Simulation summary

Crystal; Space group; Theory; Remark; Density of states within about 0.2 eV of the Fermi level [states/eV per atom]
VCoGe; P63/mmc; WC; doubtful: the average over energy may be far from the value at the Fermi level itself, and can even change the other way; 1.055